Crystal; Case; Theory; Remark; Apparent Gibbs free energy barrier of the single step at 298 K and 1 bar, relative to infinitely separated reactants [kJ mol⁻¹]; Apparent Gibbs free energy barrier of the single step at 500 K and 1 bar, relative to infinitely separated reactants [kJ mol⁻¹]; Apparent Gibbs free energy barrier of the single step at 700 K and 1 bar, relative to infinitely separated reactants [kJ mol⁻¹]
gas-phase reaction La(Me-amd)3 + H2O → La(OH)(Me-amd)2 + HMe-amd; Me-amd: N,N'-dimethylacetamidinato; ωB97M-V//PBE0-D3(BJ); "not checked against measurements; the saddle lies below the separated products; the reactants first form a complex; the barrier from the reactants' complex may be much higher"; -15; 20; 55